Calculated properties

Rb$_{2}$VPAs [Immm, no. 71], at 4.5 GPa by PBEsol => lattice constant a 4.629 Å, b-axis lattice constant 4.776 Å, c 10.89 Å, D$_{calc}$ 4.523 g/cc, average nearest-neighbour interatomic distance 2.688 Å, minimum distance from V to its nearest neighbors 2.314 Å
ordered Cd$_{0.5}$Hg$_{0.5}$S$_{0.5}$Se$_{0.5}$ [R3m, no. 160], -0.5% uniaxial deformation along [0001] by r²SCAN => theoretical minimum direct band gap 0.184 eV
ordered In$_{0.25}$Ga$_{0.75}$P$_{0.75}$As$_{0.25}$ [P3m1, no. 156] by r²SCAN => bulk modulus 79 GPa
Li2TaNbO6 [C2/c] by PBEsol => CBM effective mass 1.67 mₑ
ordered HgS$_{0.5}$Te$_{0.25}$Se$_{0.25}$ [P$\bar{4}$m2, no. 115], (110) biaxial strain, ε$_{∥}$ = +3.6%, ε$_{⊥}$ = 0 by PBEsol => E$_{strain}$ 22.66 meV atom⁻¹, mean in-plane normal stress in the tension-positive convention 3.304 GPa
ordered Ta$_{0.25}$Nb$_{0.75}$P [R$\bar{3}$m, no. 166] by r²SCAN => density of electronic states g(E) within roughly 0.2 eV on either side of the Fermi level 0.722 states/eV per atom
Ag2CoBi [Fm-3m] by MACE-MPA-0 (machine-learned potential) => cell volume per atom 19.5 A^3/atom
ordered In$_{0.2}$Al$_{0.8}$P$_{0.6}$As$_{0.4}$ [R3m, no. 160], +0.8% equibiaxial strain in (0001) by PET-OMat-S (machine-learned potential) => E$_{strain}$ 1.421 meV atom⁻¹, mean in-plane normal stress in the tension-positive convention 1.225 GPa
WMo2C3 [P-6m2] by PBE => formation energy from the elements -0.19 eV per atom
CuAsCl$_{4}$ [C2/m, no. 12], cell parameters taken from CuSbCl$_{4}$ by PBE+D3(BJ) => average nearest-neighbour interatomic distance 2.516 Å, mean distance d$_{avg}$ of the 6 nearest atoms from the As site 2.543 Å
zirconium platinum sulfide (ZrPtS$_{4}$), atomically thin sheet, in-plane uniaxial ε = +2%, ⊥ shortest lattice translation by GFN1-xTB (tight binding) => minimum optical phonon frequency ω$_{min}$ at the Γ point (imaginary modes negative) 30.67 1/cm
Ge$_{2}$SbGaTe$_{5}$ [P3m1, no. 156] by rev-vdW-DF2 => cell volume per atom 28.3 A^3/atom
Ni-V compound NiV$_{2}$ [Fm$\bar{3}$m, no. 225] by AM05 (remark: without LO-TO splitting) => highest phonon wavenumber at q = 0 (without LO–TO splitting) 229 1/cm
VCuCl$_{2}$F [C2/m, no. 12], at 4.5 GPa by optB88-vdW+U => maximum site-projected spin moment 2.644 Bohr magnetons
CuAlNCl [R3m, no. 160] by PBE+D3(BJ) => cell volume per atom 15.6 A^3/atom
copper oxide (Cu$_{2}$O) [Pn$\bar{3}$m, no. 224], -1.2% equibiaxial strain in (111) by rigid-ion Morse (force field) => minimum optical phonon frequency ω$_{min}$ at the Γ point (imaginary modes negative) -46.41 1/cm
zinc tungsten oxide (ZnWO$_{4}$) [F$\bar{4}$3m, no. 216], cell parameters taken from ZnTeO$_{4}$ by r²SCAN => theoretical band gap 5.49 eV
silver gold antimonide (Ag$_{5}$Au$_{3}$Sb$_{4}$) [Pmm2, no. 25] by PBEsol => cell volume per atom 19.7 A^3/atom
ordered Hf$_{0.75}$Zr$_{0.25}$O$_{2}$ [P$\bar{4}$m2, no. 115], +1.6% equibiaxial strain in (100) by PBE0@PBE => theoretical minimum direct band gap 7.046 eV
PbCd6HgSe8 [Pm], +1.5% biaxial strain in the (001) plane, other dimensions held by HSE06@PBE => theoretical minimum direct band gap 1.471 eV
ordered In$_{0.125}$Ga$_{0.625}$Al$_{0.25}$Sb [Cm, no. 8] by rSCAN (remark: doubtful: it includes the strain energy of another functional's geometry) => formation energy from the elements -0.22 eV per atom
RuNiCl6, sheet, +0.5% biaxial strain in its plane by PBEsol => minimum optical phonon frequency ω$_{min}$ at the Γ point (imaginary modes negative) 115.9 1/cm
ordered Hf$_{0.5}$Zr$_{0.25}$Ti$_{0.25}$O$_{2}$ [Pmm2, no. 25] by SevenNet-l3i5 (machine-learned potential) => cell volume per atom 11.1 A^3/atom
rutile-type ZrO$_{2}$, +2.4% equibiaxial strain in (001) by PBE => E$_{strain}$ 14.31 meV atom⁻¹, mean in-plane normal stress in the tension-positive convention 7.024 GPa
strontium aluminum bismuth oxide (Sr$_{2}$AlBiO$_{6}$) [Fm$\bar{3}$m, no. 225] by AM05 (remark: doubtful: the gap is so narrow that the bands may be crossed or inverted) => theoretical minimum direct band gap 0.059 eV
Ag-Zn compound AgZn [Fd$\bar{3}$m, no. 227], cell parameters taken from AgCd by PBEsol => average nearest-neighbour interatomic distance 2.870 Å, mean distance d$_{avg}$ of the 8 nearest atoms from the Zn site 2.870 Å
HfSSe, atomically thin sheet by PBE => minimum optical phonon frequency ω$_{min}$ at the Γ point (imaginary modes negative) 107.2 1/cm
ordered Hf$_{0.5}$Zr$_{0.5}$N [P$\bar{6}$m2, no. 187], +0.5% uniaxial deformation along [1$\bar{1}$00] by LAK => cell volume per atom 12.1 A^3/atom
molysite (FeCl$_{3}$) [R$\bar{3}$, no. 148], +3% [11$\bar{2}$0] uniaxial strain, lateral dimensions fixed by rVV10 (remark: not the ground state) => average nearest-neighbour interatomic distance 2.410 Å, minimum distance from Cl to its nearest neighbors 2.406 Å, largest Cl–ligand distance in the first coordination shell 2.439 Å
Mg$_{2}$Sb$_{2}$O$_{7}$ [C2/m, no. 12] by LDA => hole conductivity effective mass (directional harmonic mean) 3.053 mₑ
AgBiGe$_{2}$P$_{4}$ [I$\bar{4}$, no. 82], +1% equibiaxial strain in (001) by LDA => density of electronic states g(E) within roughly 0.2 eV on either side of the Fermi level 0.197 states/eV per atom, E$_{strain}$ 0.746 meV atom⁻¹, mean in-plane normal stress in the tension-positive convention 0.529 GPa
tungsten oxide (W$_{3}$O$_{8}$) [Cmmm, no. 65], (001) biaxial strain, ε$_{∥}$ = +1.5%, ε$_{⊥}$ = 0 by AM05 => E$_{strain}$ 11.71 meV atom⁻¹, mean in-plane normal stress in the tension-positive convention 10.29 GPa